Computed values

Q: What does r²SCAN with HSE06 band edges give for the Nb<sub>3</sub>Ru/amorphous HfO<sub>2</sub> interface (remark: a learned potential made the glass; doubtful)?
A: The hole barrier height is 4.049 eV.